Simulation summary

Mg6Se5S [P31m] by DFT-r2SCAN -> density ρ 3.09 g/cm^3, energy relative to competing phases 6 meV per atom, E_coh 3.66 eV per atom
Sc-Co-Ga compound ScCoGa3 [Pnma] by DFT-r2SCAN -> density ρ 6.55 g/cm^3, energy relative to competing phases 49 meV per atom, E_coh 3.90 eV per atom, Fermi-level density of states 0.41 per eV per atom
C5N6 [P3_221] by r2SCAN+rVV10 -> density ρ 1.58 g/cm^3, energy relative to competing phases 561 meV per atom, E_coh 5.58 eV per atom
SrGa2Te4 [Cccm] by DFT-r2SCAN -> density ρ 5.17 g/cm^3, energy relative to competing phases -20 meV per atom, E_coh 3.25 eV per atom
neodymium bismuth oxide Nd3BiO6 [R-3] by DFT-r2SCAN -> density ρ 7.10 g/cm^3, energy relative to competing phases 58 meV per atom
B2 MnNi [Pm-3m] by DFT-r2SCAN -> density ρ 7.57 g/cm^3, energy relative to competing phases -65 meV per atom, E_coh 4.23 eV per atom, Fermi-level density of states 0.51 per eV per atom
M-YTaO4 [C2/c] by DFT-r2SCAN -> density ρ 7.54 g/cm^3, energy relative to competing phases -62 meV per atom, E_coh 7.47 eV per atom; vs experimental value: YTaO4 (phase not stated): density = 7.5 g/cm³ (Nb-activated phosphor)
copper cadmium gallium sulfide CuCdGaS3 [C222_1] by r2SCAN+rVV10 -> density ρ 4.63 g/cm^3, energy relative to competing phases 22 meV per atom, E_coh 3.67 eV per atom
tungsten iron silicide W2Fe3Si [P6_3/mmc] by DFT-r2SCAN -> density ρ 12.33 g/cm^3, energy relative to competing phases -8 meV per atom, E_coh 5.92 eV per atom, Fermi-level density of states 0.51 per eV per atom
niobium vanadium sulfide Nb3VS6 [P6_322] by DFT-r2SCAN -> density ρ 4.87 g/cm^3, energy relative to competing phases -49 meV per atom, E_coh 5.58 eV per atom, Fermi-level density of states 0.04 per eV per atom
cubic Laves phase LuAl2 [Fd-3m] by DFT-r2SCAN -> density ρ 6.65 g/cm^3, energy relative to competing phases -87 meV per atom, E_coh 4.38 eV per atom, Fermi-level density of states 0.56 per eV per atom; vs experimental value: density = 6.552 g/cm³ (X-ray density)
La4P2Cl3 [P-3m1] by vdW-DF-cx -> density ρ 4.87 g/cm^3, energy relative to competing phases 4 meV per atom, Fermi-level density of states 0.45 per eV per atom
barium vanadium oxide Ba5V3O13 [P6_3/m] by DFT-r2SCAN -> density ρ 4.62 g/cm^3, energy relative to competing phases 46 meV per atom, E_coh 5.94 eV per atom
Mo3Si4 [I-43d] by DFT-r2SCAN -> density ρ 6.54 g/cm^3, energy relative to competing phases 530 meV per atom, E_coh 5.00 eV per atom, Fermi-level density of states 0.27 per eV per atom
NaGeIO6 [P312] by DFT-r2SCAN -> density ρ 4.72 g/cm^3, energy relative to competing phases 11 meV per atom, E_coh 3.71 eV per atom
LiBaBO3 [P21/c] by DFT-r2SCAN -> density ρ 4.46 g/cm^3, energy relative to competing phases -43 meV per atom, E_coh 5.89 eV per atom
Ge3Te4 [P1] by DFT-r2SCAN -> density ρ 5.87 g/cm^3, energy relative to competing phases 75 meV per atom, E_coh 2.94 eV per atom, Fermi-level density of states 0.39 per eV per atom
thallium scandium molybdenum oxide TlScMo2O8 [P-3m1] by r2SCAN+rVV10 -> density ρ 4.46 g/cm^3, energy relative to competing phases 20 meV per atom, E_coh 5.84 eV per atom
magnesium zinc phosphide Mg2ZnP2 [P3m1] by r2SCAN+rVV10 -> density ρ 3.22 g/cm^3, energy relative to competing phases 12 meV per atom, E_coh 3.12 eV per atom
CaAlTaO5 [C2/c] by r2SCAN+rVV10 -> density ρ 5.47 g/cm^3, energy relative to competing phases 23 meV per atom, E_coh 6.93 eV per atom
lanthanum cobalt silicide LaCoSi2 [Cmcm] by DFT-r2SCAN -> density ρ 5.87 g/cm^3, energy relative to competing phases 27 meV per atom, Fermi-level density of states 0.53 per eV per atom
1T-titanium diselenide [P-3m1] by r2SCAN+rVV10 -> density ρ 5.17 g/cm^3, energy relative to competing phases -41 meV per atom, E_coh 4.74 eV per atom, Fermi-level density of states 0.18 per eV per atom; vs experimental value: density = 5.26 g/cm³ (hexagonal), cohesive energy = 4.49 eV per atom (heats of formation)
L12 TiZn3 [Pm-3m] by DFT-r2SCAN -> density ρ 6.95 g/cm^3, energy relative to competing phases 1 meV per atom, E_coh 2.50 eV per atom, Fermi-level density of states 0.62 per eV per atom
calcium iron rhenium oxide Ca3Fe2Re2O12 [P1] by DFT-r2SCAN -> density ρ 5.95 g/cm^3, energy relative to competing phases 26 meV per atom, E_coh 5.69 eV per atom, Fermi-level density of states 0.19 per eV per atom
rhombohedral aluminium carbide by DFT-r2SCAN -> density ρ 2.98 g/cm^3, energy relative to competing phases -220 meV per atom, E_coh 5.54 eV per atom; vs experimental value: density = 2.95 g/cm³ (D71)
Cu2ZnGeTe3S [Cm] by r2SCAN+rVV10 -> density ρ 5.78 g/cm^3, energy relative to competing phases 61 meV per atom, E_coh 3.34 eV per atom, Fermi-level density of states 0.01 per eV per atom
yttrium indium telluride Y5InTe4 [I4/m] by r2SCAN+rVV10 -> density ρ 6.07 g/cm^3, energy relative to competing phases -4 meV per atom, E_coh 4.85 eV per atom, Fermi-level density of states 0.37 per eV per atom
bismuth diselenide (BiSe2) [C2/m] by optB86b-vdW -> density ρ 7.36 g/cm^3, energy relative to competing phases 23 meV per atom
ZrTe [P-6m2] by DFT-r2SCAN -> density ρ 7.46 g/cm^3, energy relative to competing phases -24 meV per atom, Fermi-level density of states 0.127 per eV per atom
tetragonal barium yttrium tantalate by DFT-r2SCAN -> density ρ 7.04 g/cm^3, energy relative to competing phases -86 meV per atom, E_coh 6.78 eV per atom
Fe-Ga compound Fe5Ga3 [Cmmm] by revTPSS -> density ρ 8.47 g/cm^3, Fermi-level density of states 0.72 per eV per atom
Zr2ZnN [Cmcm] by DFT-r2SCAN -> density ρ 6.97 g/cm^3, energy relative to competing phases 26 meV per atom, E_coh 5.55 eV per atom, Fermi-level density of states 0.48 per eV per atom